Computed values

Task: estimate the transition-state theory on optB88-vdW//r2SCAN+rVV10 (no better than guessing on published processes) result for the initial uptake of trichloro(cyclopentadienyl)hafnium after the inhibitor (dimethylamino)trimethylsilane (100 Pa; a full layer wherever it stays) on bare Cu(111) surface relative to amorphous HfO₂ with 6.7 OH nm⁻² (precursor gas at 10 Pa) (remark: r2SCAN+rVV10 missed its lab check on sticking probabilities; first steps on ideal surfaces, not a film's selectivity; one patch of a glass that a learned potential made; the limits are for a further step that takes 1 s or no time; this approach missed its lab check on selectivity; uptake on HfO2 is rough).
Answer: lower limit of log10 of the uptake rate on Cu(111) over that on HfO2 (150 °C) -4.3, lower limit of log10 of the uptake rate on Cu(111) over that on HfO2 (250 °C) -5.8, upper limit of log10 of the uptake rate on Cu(111) over that on HfO2 (150 °C) 4.6 and upper limit of log10 of the uptake rate on Cu(111) over that on HfO2 (250 °C) 4.6